DFT results

1. LuInGa2O6 (Cm): MACE-MPA-0 (machine-learned potential) lowest optical phonon at the zone centre (negative if imaginary) 50.99 cm⁻¹